Ga3NP2 (Imm2), neutral Ga vacancy (next to 1 N), 30-atom cell; DD-r2SCANH; net spin moment of the cell: 1 μB; largest spin moment on one atom: 0.276 μB
Na$_2$MgC$_2$O$_6$ (R$\bar{3}$), neutral magnesium vacancy (V$_{\mathrm{Mg}}$), 44 atoms per supercell; LDA; net spin moment of the cell: 2 μB; largest spin moment on one atom: 0.120 μB
ordered Mg$_{0.2}$Cd$_{0.4}$Zn$_{0.4}$O (Cm), substitutional iron impurity at the zinc site (Fe$_{\mathrm{Zn}}$) (site 2 of 2), 1-in-6 replacement; PBEsol (remark: doubtful: the moment doesn't fit the electron count, so bands are partly filled on this k-mesh); net spin moment of the cell: 4.815 μB; largest spin moment on one atom: 3.600 μB
Ni-In compound Ni$_3$In (P6$_3$/mmc), substitutional vanadium impurity at the indium site, x_V = 25%; WC; net spin moment of the cell: 0.000 μB; largest spin moment on one atom: 0.000 μB
Ba$_3$SiO$_5$ (I4/mcm), substitutional molybdenum impurity at the silicon site (Mo$_{\mathrm{Si}}$), 1-in-4 replacement; LDA; net spin moment of the cell: 2 μB; largest spin moment on one atom: 1.229 μB
2H-WSe$_2$, substitutional cobalt impurity at the tungsten site (Co$_{\mathrm{W}}$), 1-in-8 replacement; PBEsol+SOC; net spin moment of the cell: 1.027 μB; largest spin moment on one atom: 0.730 μB; largest orbital moment on one atom, in size: 0.017 μB
In5P3S3 (Pm), Pb substituting for In (next to 1 P and 3 S), 1 in 15; LDA (remark: doubtful: the moment doesn't fit the electron count, so bands are partly filled on this k-mesh); net spin moment of the cell: 0.544 μB; largest spin moment on one atom: 0.128 μB
RbIO$_2$F$_2$ (Pca2$_1$), neutral fluorine vacancy (V$_{\mathrm{F}}$) (3-fold site), 24 atoms per supercell; PBEsol; net spin moment of the cell: 1 μB; largest spin moment on one atom: 0.151 μB
TaVO$_5$ (tantalum vanadium oxide) (Pnma), substitutional rhenium impurity at the tantalum site (Re$_{\mathrm{Ta}}$), 1-in-4 replacement; r²SCAN; net spin moment of the cell: 2 μB
Zn$_2$SiO$_4$ phase II, substitutional molybdenum impurity at the silicon site (Mo$_{\mathrm{Si}}$), 1-in-6 replacement; r2SCAN+rVV10; net spin moment of the cell: 2 μB; largest spin moment on one atom: 1.121 μB
AgNCO (P21/m), Ge substituting for N, 1 in 8; LDA; net spin moment of the cell: 1 μB; largest spin moment on one atom: 0.361 μB
Cs$_2$NaMnH$_6$ (cesium sodium manganese hydride) (P$\bar{3}$m1), neutral manganese vacancy (V$_{\mathrm{Mn}}$), 60 atoms per supercell; MGGAC; net spin moment of the cell: 13 μB; largest spin moment on one atom: 3.156 μB